Simulation summary

formula & space group & system & method & remark & result \\
\hline
CaNi4O8 & R-3m & Te incorporated on the Ni sublattice (site 1 of 2), 1 of 8 replaced & DFT (r2SCAN) & - & density of states within about 0.4 eV of the Fermi energy 0.270 states/eV per atom; spin polarization near EF 30.88 %; net magnetic moment of the simulation cell (spin only) 5.816 μ_B; largest local magnetic moment (spin contribution) 1.702 μ_B \\
(010) In3Ga2As4Sb surface & Cm & d_slab = 4.2 Å & vdW-DF3-opt2 & - & ionization potential 5.21 eV \\
Bi2S2Te & R-3m & sheet, 3 layers & r2SCAN+D3(BJ) & - & E_vac − E_CBM 4.90 eV \\
Ca6Si2NF & Fm-3m & - & optB88-vdW & - & calculated energy band gap 0.17 eV \\
germanium(IV) sulfide (GeS2) & I-42d & Sb incorporated on the Ge sublattice, 1 of 16 replaced & hybrid DFT (HSE06) & - & net magnetic moment of the simulation cell (spin only) 1 μ_B; largest local magnetic moment (spin contribution) 0.139 μ_B \\
Sc7AlN8 & P2/m & C incorporated on the N sublattice (site 3 of 4), 1 of 16 replaced & DFT (r2SCAN) & - & calculated HOMO-LUMO gap 0.000 eV \\
(110) Ti4MoIr5 surface & P4/mmm & d_slab = 8.1 Å & DFT (r2SCAN) & - & mean nearest-neighbour distance 2.578 angstrom; film thickness t from the outermost nuclear positions 6.737 angstrom; min. internuclear distance 2.444 angstrom \\
In2PBi & I-42d & neutral P vacancy, supercell of 32 atoms & DFT-PBEsol & - & calculated HOMO-LUMO gap 0.000 eV \\
Sr3RuO6 & R-3 & - & N12 & - & density of states within about 0.4 eV of the Fermi energy 0.411 states/eV per atom; spin polarization near EF 82.51 %; largest local magnetic moment (spin contribution) 1.313 μ_B \\
In3Se2S & C2/m & I incorporated on the S sublattice, 1 of 6 replaced & HSE06+D3(BJ) & - & calculated largest energy gap near the Fermi level 1.047 eV; calculated HOMO-LUMO gap 0.000 eV \\
Sn3PtS4Se4 & P1 & neutral S vacancy (site 2 of 4), 24-atom cell & r2SCAN+rVV10 & - & calculated largest energy gap near the Fermi level 0.279 eV; calculated HOMO-LUMO gap 0.279 eV \\
Ca2VIr3 & P63/mmc & - & PET-OMAD-S (machine-learned potential) & - & formation energy -0.44 eV atom⁻¹ \\
BeCN2 & I-4m2 & Ge incorporated on the C sublattice, 1 of 9 replaced & GAM & - & energy of substitution 3.94 eV \\
Ta2NbWS8 & P-6m2 & neutral S vacancy (site 3 of 4), 36-atom cell, from the pure elements & DFT (LDA) & doubtful: it includes the strain energy of another functional's geometry & ΔEf 3.15 eV \\
(0001) Hf6In2N surface & P-3m1 & d_slab = 10.2 Å & HISS & - & work function 4.36 eV \\
YGa6AlN8 & P-42m & - & hybrid DFT (HSE06) & - & calculated largest energy gap near the Fermi level 3.060 eV; calculated HOMO-LUMO gap 3.060 eV \\
ScAgGe & P-6m2 & (11-20) surface, 10.8 Å film & DFT-PBEsol & - & specific surface energy 1.41 J/m2 \\
CaLaRh4In2 & P-6m2 & - & BEEF-vdW & doubtful: it includes the strain energy of another functional's geometry & formation energy -0.48 eV atom⁻¹ \\
LaAg2Al3 & P6/mmm & Y incorporated on the La sublattice, 1 of 9 replaced & r2SCAN+SOC & - & density of states within about 0.4 eV of the Fermi energy 0.268 states/eV per atom \\
Mn2Hf3S8 & C2/m & - & hybrid DFT (HSE06) & doubtful: two programs disagree under PBEsol & volume 21.6 Å3/atom \\
Ni4CuAl5 & P4/mmm & - & DFT-PBEsol & - & K0 165 GPa \\
(0001) MnNi3 surface & P6_3/mmc & d_slab = 6.1 Å & HISS & - & magnetization M 1.63 μB/atom \\
Mg3Ag12Al & P4/mmm & neutral Ag vacancy (site 4 of 5), supercell of 32 atoms & rMS-RPBEl & - & density of states within about 0.4 eV of the Fermi energy 0.294 states/eV per atom \\
Y5ScGa2O2 & Amm2 & - & MACE-MPA-0 (machine-learned potential) & - & transverse wave speed cT in a polycrystalline solid 2.880 km/s; elastic Debye temperature θD 347.8 K \\